Simulation summary

Compound	Symmetry	System	Functional	Remark	Result
BN	F-43m	Zn on B's site, net spin 2 μB at charge +1 and 1 μB at charge 0	r2SCAN meta-GGA	one charge would lose its carrier to a band; the carrier changes its orbital on the way; depends on the cell's size; such barriers missed their lab check, and real ones can be far lower	classical capture barrier from the configuration-coordinate curves (hole capture at charge 0) 0.07 eV; Marcus capture barrier (hole capture at charge 0) 0.07 eV
Mo grain-boundary diffusion in bcc W, Σ9 (114)/[1-10] symmetric tilt boundary	-	-	DFT (PBEsol)	the same calculation in r2SCAN missed its lab check	segregation energy from its most stable site in bulk W (negative if bound) -0.16 eV
(111) face of bare gold	-	ordered monolayer of the carboxylic acid C13H10O2 (R-COOH → RCOO* + ½ H2, R = biphenyl-4-yl), 4.58 molecules/nm², 2 per cell	BEEF-vdW on rev-vdW-DF2 geometries	not checked against measurements; without the herringbone reconstruction	reaction energy per molecule (from the uncoated surface and the gas, negative if favourable) 0.02 eV; work function of the uncoated surface 5.37 eV
SnCl2 + HBr → SnBrCl + HCl protolysis transition state in the gas phase	-	via the spin-singlet route	ωB97X-D3(BJ)	-	Sn-Cl distance (breaking bond) 2.56 Å; Sn-Cl Mayer bond order (breaking bond) 0.61; H-Br distance (breaking bond) 1.63 Å; H-Br Mayer bond order (breaking bond) 0.56; Sn-Br distance (forming bond) 2.78 Å; Sn-Br Mayer bond order (forming bond) 0.52
α-cristobalite SiO2(101) with 4.9 single silanols per nm²	-	band of the O-H stretch of OH bonded to Hf (the higher in wavenumber of 2 such; one mode per cell) at the reacting site after the step Hf-O-H* + SiH(NMe2)3 → Hf-O-SiH(NMe2)2* + HNMe2 (earlier: HfCl4 binds at O-H and loses Cl as HCl, then H2O replaces the grafted group's Cl with OH, releasing HCl (three times)), 1.6 nm² cell	rev-vdW-DF2	the product may have lower forms	mean length of the stretching bonds 0.967 Å
OH-covered β-Ga2O3(010) (terminal hydroxyl density 5.8 nm⁻², bridging hydroxyl density 5.8 nm⁻²)	-	Sn atom (in C4H13N2OSn; bonded to 2 N and O, and to 3 O of the surface) of the adsorbed product of the step O-Sn(NMe2)3* + H2O → O-Sn(NMe2)2(OH)* + HNMe2 (earlier: Sn(NMe2)4 binds at O-H and loses NMe2 as HNMe2), adsorbate coverage of 0.73 per nm²	r²SCAN on r²SCAN+rVV10 geometries	the product may have lower forms	Bader charge of Sn (ground state) 2.40 e; Bader charge of Sn (with the core hole, counting its charge) 2.65 e; adsorbate's gain of Bader electrons with the core hole (which overstates the charge transfer) 0.36
amorphous In-Ga-Zn oxide (In:Ga:Zn = 5:1:3)	-	O atom (bonded to 3 In and 1 Zn; 3.52 Å from the defect) at interstitial H (charge -1; as a hydroxyl; nearest metals In at 2.3 Å, Zn at 2.5 Å, In at 2.5 Å, In at 2.7 Å and Zn at 3.0 Å)	HSE06 on r²SCAN geometries	such values missed their lab check; a learned potential made the glass; metals trap two of the electrons, and in HSE06 such forms are almost never as stable as charge +1; includes a lasting rearrangement of the glass	quadrupole coupling C_Q of ¹⁷O -2.64 MHz
hexagonal NbSi2	No. 180	niobium-site beryllium (BeNb), chemical potentials bounded by the elemental phases or spontaneous vacancy formation, competing compounds not considered	optB86b-vdW on r²SCAN geometries	not checked against measurements	solution energy (Nb-rich, Be from bulk Be) 3.63 eV; solution energy (Si-rich, Be from bulk Be) 2.03 eV
diffusion of the pair of substitutional S and a vacancy on Ni sites along the coincidence interface of NiAl(110) with N-terminated wurtzite AlN(000-1)	-	near-coincidence 8:11 cell, rotated through 12.4°, AlN layer under 3.7% and -2.7% in-plane strain	r2SCAN meta-GGA	this method missed its lab check; an idealized interface	segregation energy from the same defect in bulk NiAl (negative if bound) -3.76 eV
Al(CH3)I2 on Al/Cu-terminated η2-CuAl(001) (axis setting b < c < a)	-	-	detailed balance with unit sticking on r²SCAN+rVV10//rev-vdW-DF2	the same calculation in rev-vdW-DF2 missed its lab check on binding energies	log10 of the desorption rate constant in s⁻¹ (200 °C) -7.1; log10 of the desorption rate constant in s⁻¹ (300 °C) -2.8; log10 of the desorption rate constant in s⁻¹ (400 °C) 0.1
heavily S-doped AlN (P6₃mc) at a doping level of 6.7×10²⁰ cm⁻³ (1.39% of N replaced)	-	neutral dopant array, unrelaxed cell (undoped r2SCAN lattice), site symmetry m, SOC off	TASK on r²SCAN geometries	not checked against measurements	shift on doping of the lowest level into which the conduction band edge splits (majority spin) -1.558 eV; spectral weight of the lowest level into which the conduction band edge splits (majority spin) 8 %; shift on doping of the second-lowest level into which the conduction band edge splits (majority spin) 0.078 eV; spectral weight of the second-lowest level into which the conduction band edge splits (majority spin) 87 %
initially bare Ge(100), with buckled dimers (p(2×2)), then modified (added F: 6.3 per nm²)	-	recoil ejection of GeF from the surface, kick along the outward normal to the group GeF as a whole, which has 3 Ge-Ge bonds to the surface and whose Ge lies 1.64 Å below the highest atom, 1.28 nm² cell at 0 K, one trajectory after a recoil of 6.209 eV	r²SCAN molecular dynamics	-	greatest force pulling the GeF back 3.39 eV/Å; rise of the GeF at the greatest force 0.89 Å; angle of its flight from the normal (as the GeF comes clear) 19 degrees; kinetic energy of its lateral motion (as the GeF comes clear) 0.10 eV; kinetic energy of its rotation and vibration (as the GeF comes clear) 0.12 eV; kinetic energy of the slab (as the GeF comes clear) 0.62 eV
SiO2 on 4H-SiC(11-20)	-	C atom (bonded to 1 H at 1.09 Å and 3 Si at 1.86 to 1.90 Å; bonded to the added H; 2.2 Å into the 4H-SiC from the interface) at a Si vacancy with added 2 H (charge 0; 2.1 Å into the 4H-SiC from the interface) in a stack	HSE06 ΔSCF	atoms' shifts narrowly missed their lab check; one small model of the interface	core-level C 1s binding-energy shift (relative to the same atom without the defect) -0.06 eV
GaP	-	sulfur-oxygen pair (SP–OP), charge +1, spin 1/2, about Cs symmetry, nucleus: P with 4 Ga at 2.35 to 2.37 Å, 2.37 Å from the atom with the most spin, mean of 2 alike	HSE06 hybrid DFT	this charge is never the stable one; the isotropic part lacks core polarization	isotropic ³¹P hyperfine coupling a 130 MHz; axial ³¹P hyperfine coupling b (A∥ = a + 2b) 25.9 MHz
the sublimation 1/2 Ga2(CH2SiMe3)4(OiPr)2(s) → GaC11H29OSi2(g) (CH2SiMe3 has SMILES C[Si](C)(C)[CH2-])	-	molecular crystal, space group P-1, 2 formula units per primitive cell, hypothetical packing copied from the In analogue	rev-vdW-DF2	this method missed its lab check on differences between like compounds; this functional's sublimation energies depend on the pseudopotentials	static sublimation energy (no vibrations) 160.6 kJ/mol; sublimation enthalpy at 298 K (estimated as the static energy minus 2RT) 155.6 kJ/mol
a-GaZnO (Ga:Zn = 1:5)	-	O atom (bonded to 4 Zn; 3.25 Å from the defect) at an O vacancy (charge 0; the missing O was bonded to 4 Zn; nearest metals Zn at 1.6 Å, Zn at 1.7 Å, Zn at 1.7 Å, Zn at 2.0 Å and Zn at 3.1 Å)	LAK on r²SCAN geometries	such values missed their lab check; a learned potential made the glass	quadrupole coupling C_Q of ¹⁷O 2.49 MHz
originally adsorbate-free Si(111) in the (2×2) adatom/rest-atom reconstruction, with 7.8 Cl nm⁻² added by adsorption	-	cell area 1.53 nm²	r²SCAN+rVV10	a rebuilt layer, which a real surface needn't reach; from a provisional projection	mean ICOHP of the intact back bonds to Si before the modification (surface Si bonded to 1 Cl of the added atoms) -5.07 eV; mean ICOHP of the intact back bonds to Si after the modification (surface Si bonded to 1 Cl of the added atoms) -5.54 eV
reaction of the OH⁻ anion with SiH2(GeH3)–GeH3 (model compound for SiGe) that cleaves the Si–Ge linkage in water	-	1 M etchant, 6 more waters treated explicitly, direct channel with no intermediate adduct, distinct from the lowest-lying path found	ωB97M-V/SMD//B3LYP-D4	this method missed its lab check; ωB97M-V's barriers for Ge and SiGe are far above those from measured etch rates	Gibbs energy barrier at 25 °C (largest rise from the reactants or any minimum reached first) 58.4 kJ/mol
a-GaZnO (Ga:Zn = 2:1)	-	O atom (bonded to 2 Ga and 1 Zn; 3.76 Å from the defect) at interstitial H (charge -1; as a hydroxyl; nearest metals Zn at 2.4 Å, Ga at 2.4 Å, Ga at 2.4 Å, Zn at 2.5 Å and Ga at 2.6 Å)	r2SCAN meta-GGA	such values missed their lab check; a learned potential made the glass; metals trap two of the electrons; includes a lasting rearrangement of the glass	quadrupole coupling C_Q of ¹⁷O 5.00 MHz; field-gradient asymmetry η 0.79
HfZrO4	No. 7	hafnium-site scandium (ScHf), overall spin moment 2 μB when the defect charge is +1, 1 μB when it is 0	r2SCAN meta-GGA	the same atoms are lower as another defect; one charge would lose its carrier to a band; the host also self-traps holes; from an extrapolated curve; such barriers missed their lab check, and real ones can be far lower	classical capture barrier from the configuration-coordinate curves (hole capture at charge 0) 0.24 eV; Marcus capture barrier (hole capture at charge 0) 0.25 eV
thermal ALD of CoSi2 on Si-terminated CoSi2(111) from CoCp(CO)2, then Si2Cl6, then H2	-	doses: 10 Pa for 2 s then 100 Pa for 10 s then 100 Pa for 10 s, with 5 s purges	a mean-field microkinetic model on optB88-vdW//rev-vdW-DF2 (worse than guessing on published processes)	this model missed its lab check; growth from the precursor alone may be false; the model has no sink for the precursor's carbon, so any that stays limits growth; no growth of CoSi2, with solid SiO2 favoured; that may be false, as this functional puts deposition too far uphill	net Co growth per cycle (100 °C) 0.00 atoms/nm²; net Si growth per cycle (100 °C) 0.00 atoms/nm²
the reaction 9 Cu(dmap)2(g) + 18 [Al(CH3)2Cl]2(g) → Cu9Al4(s) + 18 Al(dmap)Cl2(g) + 14 Al(CH3)3(g) + 30 CH3(g)	-	dmap: 1-dimethylamino-2-propoxide	ωB97M(2) with measured sublimation enthalpies and rev-vdW-DF2's formation energy of the solid	the same calculation in ωB97M-V missed its lab check	reaction enthalpy at 298 K 29.51 eV
the reaction SiH* → H* + Si* on Si-terminated Mo3Si(110) precovered with 8.9 C per nm²	-	1.35 nm² cell	r²SCAN+rVV10//rev-vdW-DF2	the same calculation in rev-vdW-DF2 missed its lab check on clean surfaces' barriers; the surface itself rearranges; the layer rearranges into a higher form than its reference, and a lower one may exist; the barrier may be far too high, as the path may not begin at the reactant's lowest pose; may include a further rebuilding of the surface	activation barrier from the adsorbed reactant 0.81 eV
gaseous SiCl4(NHMe2)	-	name: tetrachloro(dimethylamine)silicon	G0W0@ωB97X-D3(BJ)//ωB97X-D3(BJ)	-	binding energy of occupied level 13 (counted from the highest, with levels of like energy grouped) 16.7 eV; binding energy of occupied level 14 (counted from the highest, with levels of like energy grouped) 17.9 eV; binding energy of occupied level 15 (counted from the highest, with levels of like energy grouped) 18.4 eV